Calculated properties

r²SCAN+rVV10 gives Mg4W3Mo2N10H2 in P6_3/mmc, hexagonal a calculated bandgap energy of 0.73 eV.

r²SCAN predicts that ZrTiCu2GeSi in I4mm, tetragonal has a bulk modulus of 147 GPa.

r²SCAN predicts that Ga3SnRu4(BO3)8 in P-1, triclinic (remark: the magnetic order is undecided) has a magnetization M of 0.07 μB/atom.

r²SCAN predicts that a neutral O vacancy in Cu3Ta4O12 in Im-3 has a net moment change per monovacancy (ΔM_vac) of -2 Bohr magnetons.

r²SCAN gives RbThTi2O6 in Pm-3m, cubic a bulk modulus of 180 GPa.

r²SCAN+rVV10 predicts that wurtzite-derived Mg2SbN3 in Cmc2_1, orthorhombic has a V/N of 13.4 Å³ per atom.

r²SCAN+U predicts that Cu2Mo3O12 in R-3c, rhombohedral has a calculated bandgap energy of 1.11 eV.

r²SCANh predicts that a neutral vacancy on the oxygen sublattice in spinel Na2MoO4 (O-rich) has a defect formation energy of 5.20 eV.

SCAN predicts that BeThN2 in P2_1/m, monoclinic has a ΔE_f of -1.60 eV/atom.

r²SCAN gives inverse trirutile Cr2WO6 in P42/mnm a ΔE_f of -2.40 eV/atom.

r²SCAN gives a (0001)-oriented surface of ZnWN2 in P6_3mc, hexagonal an E_surf of 1.99 J/m².

r²SCAN gives LaPt12Cu21Zn2 in R-3, rhombohedral a ΔE_f of -0.20 eV/atom.

PBEsol predicts that GaVO4 in C2/m, monoclinic has a G-modulus of 46 GPa and an E-modulus of 126 GPa.

r²SCAN+rVV10 predicts that PbSn9O20 in Cmmm, orthorhombic has a ρ of 7.25 g/cc, a formation energy with respect to competing phases of 4 meV per atom and an atomisation energy per atom of 4.90 eV/atom.

r²SCAN gives Ta2S3 in P2_1/m, monoclinic a V/N of 17.8 Å³ per atom.

Measurements on Ge (Fd-3m) find a shear modulus of 54.8 GPa and a Young's modulus of 138 GPa. r²SCAN+rVV10 predicts that Ge in C2/m, monoclinic has a G-modulus of 48 GPa and an E-modulus of 117 GPa.

r²SCAN gives a (105)-oriented surface of Ti3NbTc4 in I4/mmm, tetragonal an electron work function of 3.85 eV.

r²SCAN+rVV10 predicts that InGeTe2 in R-3m, rhombohedral has a ρ of 6.60 g/cc, a formation energy with respect to competing phases of 91 meV per atom, an atomisation energy per atom of 3.12 eV/atom and a density of states at the Fermi level of 0.38 per eV per atom.

r²SCAN gives Ta3GaGe5 in C2, monoclinic a bulk modulus of 165 GPa.

HSE06 gives KTlGaAlSe4 in P-42c, tetragonal a calculated direct gap E_g^dir of 2.31 eV and a ρ of 5.08 g/cc.

r²SCAN gives Pb2GaNbO6 in R3 a magnetization M of 0.00 μB/atom.

r²SCAN gives Na2Li6Ti12B32Cl in R-3m, rhombohedral a V/N of 10.0 Å³ per atom.

r²SCAN predicts that Ag7Hg(AsO4)(SO4)Te2 in P21 has a magnetization M of 0.00 μB/atom.

r²SCAN predicts that NaZr8TaC8Sb2 in P31m has a ΔE_f of -0.89 eV/atom.

HSE06 gives PtMo2O8 in P-3, trigonal a calculated bandgap energy of 3.51 eV.

HSE06 predicts that CaB5C2N2H3 in Cm has a calculated direct gap E_g^dir of 3.16 eV, a ρ of 2.12 g/cc and a formation energy with respect to competing phases of 68 meV per atom.

r²SCAN predicts that Hf3SbN2 in P63/mmc has a ρ of 12.76 g/cc, a formation energy with respect to competing phases of 202 meV per atom, an atomisation energy per atom of 6.49 eV/atom and a density of states at the Fermi level of 0.46 per eV per atom.

DD-r²SCANH with spin-orbit coupling predicts that Fr2Si4O9 in P6_3/m, hexagonal has a smallest vertical gap relative to the band gap E_g, both from DD-r2SCANH of 0.37 eV.

r²SCAN gives Y2AuAlO5 in P-6m2 a ΔE_f of -3.04 eV/atom.

r²SCAN predicts that Rh5Bi8 in P-1 has a ΔE_f of -0.18 eV/atom.

r²SCAN predicts that Hf7AsO16 in P1 has a calculated bandgap energy of 2.93 eV.

r²SCAN+rVV10 predicts that Ni23Ge6Te4 in Amm2, orthorhombic has a V/N of 12.9 Å³ per atom.